Computed values

- a-Al2O3 with a surface OH coverage of 7.2 per nm², reaction [C4H12NSi]* + Mo(C6H6)2 → [C4H12NSi]Mo(C6H6)* + C6H6 at a full inhibitor layer of bis(dimethylamino)dimethylsilane (bound by SiMe2(NMe2)2 + H* → SiC4H12N* + C2H7N; 1.8 per nm²), less one molecule per cell,, 1.11 nm² of surface per supercell: HSE06-D3(BJ)//r2SCAN+rVV10 (remark: not checked against measurements; a structure isn't fully relaxed; one patch of a glass that a learned potential made; the slab has a lower form) reaction energy (from the separated reactants to the separated products) 1.53 eV
- a-HfO2 with a surface OH coverage of 6.7 per nm², reaction C2H3O2* + H2 → AcOH + H* at a full inhibitor layer of acetic acid (bound by AcOH + OH* → C2H3O2* + H2O; 6.7 per nm²), 1.19 nm² of surface per supercell: optB88-vdW//r2SCAN+rVV10 (remark: r2SCAN+rVV10 missed its lab check on layers' densities and losses; one patch of a glass that a learned potential made) reaction energy (from the separated reactants to the adsorbed products) 1.78 eV, reaction energy (from the separated reactants to the separated products) 2.53 eV, desorption energy of the gaseous product 0.75 eV
- conversion of the ring species cyclo[C(CHCH3)CHCHCHCH]* to cyclo[C(CCH3)CHCHCHCH]* with release of H* onto Al/Ni-terminated NiAl(110): rev-vdW-DF2 (remark: not checked against measurements) reaction energy (each species adsorbed separately) 0.55 eV
- reaction H2* → 2 H* on Mo/N-terminated β-Mo2N(001): rev-vdW-DF2 (remark: not checked against measurements) reaction energy (each species adsorbed separately) -0.37 eV
- the reaction MoCl5* + Si(CH3)3* → MoCl4* + SiCl(CH3)3* on Mo(110): rev-vdW-DF2 (remark: this method puts whole depositions too far uphill) reaction energy (each species adsorbed separately) 0.28 eV
- the reaction Ni(acac)* → Ni* + acac* on Ni(111), acac: acetylacetonate: RPBE//rev-vdW-DF2 (remark: this method puts whole depositions too far uphill) reaction energy (each species adsorbed separately) 1.34 eV
- the reaction MoCl2* + H* → MoCl* + HCl* on Mo/Si-terminated tetragonal MoSi2(110): RPBE//rev-vdW-DF2 (remark: this method puts whole depositions too far uphill) reaction energy (each species adsorbed separately) 1.45 eV
- SiCl2CH3(ads) → SiClCH3(ads) + Cl(ads) on the Ir(111) surface: r2SCAN+rVV10//rev-vdW-DF2 (remark: not checked against measurements) reaction energy (each species adsorbed separately) -0.58 eV
- otherwise clean Si(001)-2×1, reaction SiH3* → SiH2* + H* (decomposition of an adsorbed fragment; the group's H moves to a surface Si atom that is three or more bonds from its site, and its Si atom bonds to a surface Si atom that is two bonds from its site) at the two atoms of one dimer (Ge-SiH3 and Ge-H), 2.36 nm² cell: RPBE//r2SCAN+rVV10 (remark: not checked against measurements; a bare dimer is flat rather than buckled in some state) reaction energy -0.32 eV, reaction energy (to the product, at the best site found) -0.74 eV
- the reaction Ta(CH3OH)(CH3O)2(NH)* → Ta(CH3O)2(NH)* + CH3OH* on N-terminated ε-TaN(10-11): rev-vdW-DF2 (remark: this method puts whole depositions too far uphill) reaction energy (each species adsorbed separately) -0.70 eV
- dissociation of adsorbed OSiO into SiO* and O* on Si-terminated t-WSi2(112) (tetragonal): rev-vdW-DF2 (remark: not checked against measurements; the surface itself rearranges) reaction energy (each species adsorbed separately) 0.66 eV
- surface reaction Ti(CH3)2_ads → Ti(CH3)_ads + CH3_ads on Al3Ti(110), Al termination: r2SCAN+rVV10//rev-vdW-DF2 (remark: this method puts whole depositions too far uphill) reaction energy (each species adsorbed separately) 0.63 eV
- reaction RhO(hfac)* → Rh(hfac)* + O* on Rh(111), hfac: hexafluoroacetylacetonate: rev-vdW-DF2 (remark: this method puts whole depositions too far uphill) reaction energy (each species adsorbed separately) 0.21 eV
- otherwise clean Si(001)-2×1 with one C atom substituted at the nearest equivalent top-layer site that is not bonded to the site, reaction SiH2* → SiH* + H* (decomposition of an adsorbed fragment; the group's H moves to a surface Si atom that is bonded to its site) bridging neighbouring atoms of two dimers in one row (Si and Si), slab model with a 2.36 nm² lateral cell: r2SCAN+rVV10 (remark: not checked against measurements; a state with two lone dangling bonds may have a lower, spin-polarized form) reaction energy 0.02 eV
- pristine W(110), reaction MoCl5 → MoCl4* + Cl* at a full inhibitor layer of bis(dimethylamino)dimethylsilane (bound by SiMe2(NMe2)2 → SiC4H12N* + C2H6N*; 1.3 per nm²), 1.48 nm² of surface per supercell: rev-vdW-DF2//r2SCAN+rVV10 (remark: not checked against measurements; the inhibitors move aside, over an unknown barrier) reaction energy (from the separated reactants to the adsorbed products) -3.63 eV
- SiOCH, modeled as methylated amorphous SiO2 with 2.8 Si-CH3 and 1.4 OH per nm², reaction OH* + PhPO3H2 → C6H6O3P* + H2O (PhPO3H2 = phenylphosphonic acid), 1.45 nm² of surface per supercell: ωB97M-V//r2SCAN+rVV10 (remark: not checked against measurements; one patch of a glass that a learned potential made; the slab may have a lower form) reaction energy (from the separated reactants to the separated products) -0.64 eV
- reaction Co(acac)3* → Co(CH3C(O)CHC(CH2)O)(acac)2* + H* on Si-terminated CoSi2(111), acac: acetylacetonate: RPBE//rev-vdW-DF2 (remark: this method puts whole depositions too far uphill) reaction energy (each species adsorbed separately) -0.08 eV
- surface reaction Si2H6_ads → SiH3SiH2_ads + H_ads on Ru(0001) with 5.9 × 10¹⁴ cm⁻² of preadsorbed O, slab area 1.02 × 10⁻¹⁴ cm² per cell: RPBE//rev-vdW-DF2 (remark: not checked against measurements; an adsorbate has partly split; it may split as it lands) reaction energy (each species adsorbed separately) 0.01 eV
- reaction cyclo[CH2CHCHCHCHCH]* → C6H6* + H* on Si-terminated C54-TiSi2(111): RPBE//rev-vdW-DF2 (remark: not checked against measurements) reaction energy (each species adsorbed separately) -0.78 eV
- Al(CH3CH(CH2)CH3)(Cp)_ads → Al(Cp)_ads + CH3CH(CH2)CH3_ads on RhAl(110) (Al/Rh termination, Cp = cyclopentadienyl): rev-vdW-DF2 (remark: this method puts whole depositions too far uphill) reaction energy (each species adsorbed separately) 0.15 eV
- clean TiN(100) surface, reaction [C4H4N]* + Ru(tmm)(CO)3 → [C4H4N]Ru(tmm)(CO)2* + CO (Ru(tmm)(CO)3 = tricarbonyl(trimethylenemethane)ruthenium) at a full inhibitor layer of pyrrole (bound by pyrrole → C4H4N* + ½ H2; 3.9 per nm²), 1.78 nm² of surface per supercell: r2SCAN+rVV10 (remark: not checked against measurements; other bonds change too) reaction energy (from the separated reactants to the adsorbed products) 0.55 eV, reaction energy (from the separated reactants to the separated products) 0.74 eV
- Al(C2H5)Cl2* → Al(C2H5)Cl* + Cl* on Al/Co-terminated CoAl(110): r2SCAN+rVV10//rev-vdW-DF2 (remark: this method puts whole depositions too far uphill; the slab's lower magnetic state isn't used) reaction energy (each species adsorbed separately) -0.66 eV
- *SiI3OH → *SiI2OH + *I on Mo3Si(110) (Si-terminated): optB88-vdW//rev-vdW-DF2 (remark: not checked against measurements) reaction energy (each species adsorbed separately) -0.52 eV
- CH3CHCH* → CH3CCH* + H* step on the Ni-terminated δ-Ni2Si(100) slab (axes b < a < c): rev-vdW-DF2 (remark: not checked against measurements) reaction energy (each species adsorbed separately) 0.39 eV